Simulation summary

With r2SCAN molecular dynamics, we obtain for the recoil ejection of RuCl from the surface of clean Ru(0001) + 4.0 Cl/nm² (kick along the outward normal to the group fragment of 1 Ru and 1 Cl as a whole with ligands that it shared with its neighbours, which has 9 Ru-Ru and 2 Cl-Ru bonds to the surface and whose Ru lies 1.95 Å below the highest atom, 0.76 nm² cell at 0 K, one trajectory after a recoil of 9.425 eV) a force pulling the fragment of 1 Ru and 1 Cl back (at 15.32 fs) of 3.41 eV/Å, a force pulling the fragment of 1 Ru and 1 Cl back (at 31.47 fs) of 2.67 eV/Å, a force pulling the fragment of 1 Ru and 1 Cl back (at 48.91 fs) of 2.65 eV/Å, a force pulling the fragment of 1 Ru and 1 Cl back (at 69.03 fs) of 2.51 eV/Å, a force pulling the fragment of 1 Ru and 1 Cl back (at 88.5 fs) of 2.30 eV/Å and a force pulling the fragment of 1 Ru and 1 Cl back (at 119.14 fs) of 1.79 eV/Å.

Calculations on the recoil ejection of SiF from the surface of clean Si(100)-p(2×2) buckled-dimer surface after addition of 5.1 F atoms per nm² (kick along the outward normal to the group SiF as a whole, which has 3 Si-Si bonds to the surface and whose Si lies 1.51 Å below the highest atom, 1.18 nm² cell at 0 K) with r2SCAN molecular dynamics (remark: not checked against measurements) yield a kinetic energy left in the outward centre-of-mass motion of SiF once free of the surface, estimated for a recoil of 8.243 eV of 0.16 eV.